According to r2SCAN+rVV10, the (001) facet of Rb2PdSe2 (Immm, #71) has a surface energy γ of 0.5 J/m².
According to r2SCAN, the (10-2) facet of BaPd2Se4 (P21/m, #11) has a surface energy γ of 0.5 J/m².
According to r2SCAN, the (11-21) facet of Zr2O (P-31m, #162) has a surface energy γ of 1.7 J/m².
According to r2SCAN, the (101) facet of ThFe4Al8 (I4/mmm, #139) has a surface energy γ of 1.8 J/m².
At the r2SCAN+rVV10 level, the (101) facet of BaTe2 (I4/mcm, #140) shows a surface energy γ of 0.5 J/m².
At the r2SCAN level, the (100) surface of Lu2Pd2Sn (P4/mbm) shows a surface energy γ of 1.4 J/m².
According to r2SCAN, the (11-21) facet of Ta2V3Os (P63/mmc, #194) has a surface energy γ of 3.3 J/m².
At the r2SCAN level, the (110) surface of LiSr2Ga7 (C222) shows a surface energy γ of 0.8 J/m².
According to r2SCAN, the (110) facet of W5Ge3 (I4/mcm, #140) has a surface energy γ of 1.5 J/m².
At the r2SCAN level, the (310) surface of ZrAuZn2 (Cmcm) (remark: perhaps lowered by a distortion) shows a surface energy γ of 1.5 J/m².
According to r2SCAN, the (110) facet of K2AgP (Cmcm, #63) has a surface energy γ of 0.4 J/m².
According to RPBE, the (100) facet of Pd5B2 (C2/c, #15) has a surface energy γ of 1.1 J/m².